Calculated properties

| Formula | Case | Theory | Remark | Result |
|---|---|---|---|---|
| wurtzite ZnS containing 50 at.% magnesium relative to total cations | 0 GPa, one Zn24Mg24S48 quasirandom supercell, spatially uniform +P to −P switching through P6_3/mmc | DFT (PBEsol) | - | spontaneous polarisation along c, taken as half the switched charge 59.5 μC/cm² |
| GaAs | C_i, spin magnetic moments of 2 and 1 μB in charge states 0 and -1, respectively | DD-r2SCAN | the spin is unsure | (0/−) acceptor level above the valence band 1.06 eV; (0/−) acceptor level below the conduction band 0.29 eV |
| slab of Al0.25Ga0.75N with Si3N4-covered polar faces | N atom (bonded to 2 H at 1.03 to 1.04 Å, 1 Si at 1.79 Å and 1 Ga at 1.99 Å; bonded to the added H; 1.2 Å into the amorphous Si3N4 from the interface at the metal face (0001) of Al0.25Ga0.75N) at interstitial H (charge +1; 1.8 Å into the amorphous Si3N4 from the interface at the metal face (0001) of Al0.25Ga0.75N) in a stack | HSE06 ΔSCF | atoms' shifts narrowly missed their lab check; one small model of the interface; includes a wider rearrangement of the stack; a bond of the stack has broken; not converged with the cell's size | N 1s core-level shift relative to the same atom in the defect-free structure 0.05 eV |
| gallium zinc oxide (amorphous, 5 Ga per 1 Zn) | O atom (bonded to 2 Ga and 1 Zn at 1.81 to 1.99 Å), pristine, quenched model 6 | HSE06 on r2SCAN geometries | such values missed their lab check; a learned potential made the glass; the sign means little, as η is near 1 | ¹⁷O C_Q -4.87 MHz |
| indium zinc oxide (amorphous, 1 In per 1 Zn) | O atom (bonded to 2 In and 2 Zn; 3.12 Å from the defect) at an O vacancy holding one H (charge -1; as H on metal; the missing O was bonded to 1 In and 2 Zn; nearest metals Zn at 1.7 Å, In at 1.9 Å, Zn at 2.0 Å, Zn at 3.1 Å and Zn at 3.4 Å) | HSE06 on r2SCAN geometries | such values missed their lab check; a learned potential made the glass; it may ionize in a larger cell; metals trap two of the electrons, and in HSE06 such forms are almost never as stable as charge +1 | ¹⁷O C_Q 2.68 MHz |
| clean (-111) facet of m-ZrO2 | band of the Mo-O stretch of O bonded to Mo and Zr (the higher in wavenumber of 2 such; one mode per cell) at the reacting site after the step MoO2Cl2 → MoO2Cl* + Cl*, in-plane cell area of 1.3 nm² | DFT (PBEsol) | not checked against measurements; the product may have lower forms; rough, from few k-points | sum of the two in-plane components of the infrared intensity per cell 300 km/mol |
| α-Al2O3 | (Mg_Al + Zn_Al) complex, charge -1, spin 1/2, about C1 symmetry, nucleus: Zn with 6 O at 1.92 to 2.13 Å, part of the defect, 2.08 Å from the atom with the most spin | PBEsol on HSE06 geometries | HSE06, which gave the structure, may spread the hole too far; the isotropic part lacks core polarization | a_iso(⁶⁷Zn) -27.2 MHz; axial hyperfine parameter b(⁶⁷Zn) (where A∥ = a + 2b) 15.5 MHz |
| Si2Cl6 adsorbed on GaN(0001) with OH on 3/4 of the top Ga atoms and H2O on the remaining 1/4 | undissociated, 0.95 molecules/nm² | r2SCAN+rVV10 | partly dissociated, with a bond stretched by over 18%; the slab has an unscreened polarization field; the surface is metastable, as it has a lower form; at best metastable, as a reacted form is lower in r2SCAN+rVV10; a bond of the surface opens | adsorbate net charge from Bader analysis 0.09 e; adsorbate-induced shift of the vacuum level 1.25 eV |